[DFT (PBE)] SiB5C (space group #12): mass density = 2.52 g cm⁻³, energy of cohesion = 6.07 eV atom⁻¹
[hybrid DFT (HSE06)] Pa8Ni6In (space group #148): mass density = 13.13 g cm⁻³
[DFT (r2SCAN)] Ba2Mg(BO3)2 (space group #166): mass density = 5.05 g cm⁻³, energy above the lowest-energy combination of other phases = -41 meV atom⁻¹, energy of cohesion = 6.22 eV atom⁻¹
[r2SCAN+U] CeMo2O7 (space group P21/m): mass density = 5.72 g cm⁻³
[DFT (r2SCAN)] CsMoF4 (space group #123): mass density = 4.44 g cm⁻³, energy above the lowest-energy combination of other phases = 31 meV atom⁻¹, energy of cohesion = 4.42 eV atom⁻¹
[DFT (PBE)] BaPdTe (space group #216): mass density = 6.70 g cm⁻³, energy above the lowest-energy combination of other phases = 197 meV atom⁻¹, energy of cohesion = 3.69 eV atom⁻¹
[DFT (r2SCAN)] Mn2CrO4 spinel (space group #227): mass density = 4.89 g cm⁻³, energy above the lowest-energy combination of other phases = 222 meV atom⁻¹, energy of cohesion = 5.04 eV atom⁻¹, DOS(E_F) = 0.01 per eV per atom
[r2SCAN+U] Cu2Ni3O8 (space group #12): mass density = 5.31 g cm⁻³, DOS(E_F) = 0.186 per eV per atom
[DFT (r2SCAN)] LiNbO2 (lithium niobite) (space group #8), no spin: mass density = 5.56 g cm⁻³, energy of cohesion = 5.87 eV atom⁻¹
[r2SCAN+U] CoPd2F9 (space group #5): mass density = 4.90 g cm⁻³, energy above the lowest-energy combination of other phases = 38 meV atom⁻¹
[r2SCAN+rVV10] Cs3MgBr4Cl (space group #140): mass density = 3.83 g cm⁻³, energy above the lowest-energy combination of other phases = 41 meV atom⁻¹, energy of cohesion = 3.28 eV atom⁻¹
[DFT (PBE)] Li13Ga5 (space group #164): mass density = 2.55 g cm⁻³, energy above the lowest-energy combination of other phases = 7 meV atom⁻¹, energy of cohesion = 2.14 eV atom⁻¹, DOS(E_F) = 0.38 per eV per atom